DFT results

formula, system, theory, substitution energy [eV]
paraguanajuatite (bismuth selenide), "sulfur substituting for selenium (6-fold site), on 1 of 21 sublattice sites", rVV10, -0.21